Simulation summary

C5H16N2O11S2U (P-1) / r2SCAN+rVV10 / elastic constant C11: 54.0 GPa / elastic constant C12: 18.2 GPa / elastic constant C13: 32.8 GPa / elastic constant C22: 38.0 GPa / elastic constant C23: 24.5 GPa / elastic constant C33: 73.4 GPa
Sc2NiSi2 (C2/m) / r²SCAN / elastic constant C46: 11.6 GPa